DFT results

An O atom (bonded to 1 In and 2 Ga; 3.68 Å from the defect) at interstitial H (charge -1; as H on metal; nearest metals Zn at 1.7 Å, In at 1.9 Å, Zn at 2.9 Å, In at 2.9 Å and In at 3.4 Å) in low-density a-InGaZnO4 model with ρ = 5.53 g·cm⁻³ was studied in r2SCAN (remark: such values missed their lab check; a learned potential made the glass; usually not the lowest form at this charge), where its ¹⁷O quadrupolar coupling constant C_Q equals 5.73 MHz and its quadrupolar asymmetry parameter ηQ equals 0.32.